First-principles data

We ran r2SCAN+rVV10 on rescaled PBEsol geometries on the step along [-12-10] on the (10-10) surface of Ru [P63/mmc] (unreconstructed, one layer high) (remark: not checked against measurements; run without spin, though a magnetic state lies lower; not resolved from the numerical error) and found that its step-step interaction coefficient A (energy per unit length A/w², terrace width w) is 331 meV Å.
When the step along [011] on the (100) surface of Cu [Fm-3m] (unreconstructed, one layer high) is calculated with r2SCAN+rVV10 on rescaled PBEsol geometries (remark: not checked against measurements; fitted to a few narrow terraces), the step-step interaction coefficient A (energy per unit length A/w², terrace width w) is 148 meV Å.
We ran r2SCAN+rVV10 on rescaled PBEsol geometries on the close-packed B-type step (triangular microfacet) on the (111) surface of Rh [Fm-3m, No. 225] (unreconstructed, one layer high) (remark: not checked against measurements; run without spin, though a magnetic state lies lower; not resolved from the numerical error) and found that its step-step interaction coefficient A (energy per unit length A/w², terrace width w) is 193 meV Å.
When the surface step with line direction [1-11] on the (110) plane of Mo [Im-3m, No. 229] (unreconstructed, one layer high) is calculated with GGA-PBEsol (remark: not checked against measurements; not resolved from the numerical error), the step-step interaction coefficient A (energy per unit length A/w², terrace width w) is -21 meV Å.
We ran RPBE on rescaled PBEsol geometries on the ledge along [011] on the (100) surface terminated by the Al layer of NiAl [Pm-3m, No. 221] (unreconstructed, one layer high) (remark: not checked against measurements; fitted to a few narrow terraces) and found that its step-step interaction coefficient A (energy per unit length A/w², terrace width w) is 658 meV Å.
We ran LDA on rescaled PBEsol geometries on the surface step with line direction [010] on the (100) plane of TiN [Fm-3m, No. 225] (unreconstructed, one layer high) (remark: not checked against measurements; fitted to a few narrow terraces) and found that its step-step interaction coefficient A (energy per unit length A/w², terrace width w) is 832 meV Å.
When the step along [1-10] on the (110) surface of W [Im-3m] (unreconstructed, one layer high) is calculated with RPBE on rescaled PBEsol geometries (remark: not checked against measurements; not resolved from the numerical error), the step-step interaction coefficient A (energy per unit length A/w², terrace width w) is -112 meV Å.
When the surface step with line direction [001] on the (110) plane of RuAl [Pm-3m, No. 221] (unreconstructed, one layer high) is calculated with RPBE on rescaled PBEsol geometries (remark: not checked against measurements; fitted to a few narrow terraces), the step-step interaction coefficient A (energy per unit length A/w², terrace width w) is 717 meV Å.
We ran r2SCAN+rVV10 on rescaled PBEsol geometries on the close-packed B-type step (triangular microfacet) on the (111) surface of Al [Fm-3m, No. 225] (unreconstructed, one layer high) (remark: not checked against measurements; not resolved from the numerical error) and found that its step-step interaction coefficient A (energy per unit length A/w², terrace width w) is -189 meV Å.
When the surface step with line direction [1-11] on the (110) plane of Ta [Im-3m, No. 229] (unreconstructed, one layer high) is calculated with LDA on rescaled PBEsol geometries (remark: not checked against measurements; not resolved from the numerical error), the step-step interaction coefficient A (energy per unit length A/w², terrace width w) is 434 meV Å.